{"formula": "wurtzite GaN", "case": "complex of a Ga interstitial and a substitutional B impurity at the Ga site (Ga_i–B_Ga), charge 0, spin 1/2, about Cs symmetry, nucleus: Ga with 3 N at 1.94 to 1.95 Å and 1 B at 2.00 Å, 2.99 Å from the atom with the most spin", "xc": "hybrid DFT (HSE06)", "remark": "the isotropic part lacks core polarization", "isotropic ⁶⁹Ga hyperfine coupling a [MHz]": 705, "axial ⁶⁹Ga hyperfine coupling b (A∥ = a + 2b) [MHz]": 46.1}
{"formula": "β-Ga2O3", "sg": "C2/m", "case": "Be on Ga's site next to Li on Ga's site, charge 0, spin 1/2, on the Ga site with 4 O at a mean 1.84 Å and the Ga site with 4 O at a mean 1.84 Å, about C1 symmetry, nucleus: Ga with 4 O at 1.82 to 1.87 Å, 1.87 Å from the atom with the most spin", "xc": "r²SCAN on HSE06 geometries", "remark": "the isotropic part lacks core polarization; in a test radical the isotropic part was over 25% off the all-electron value", "isotropic ⁶⁹Ga hyperfine coupling a [MHz]": -76.6, "axial ⁶⁹Ga hyperfine coupling b (A∥ = a + 2b) [MHz]": 1.25}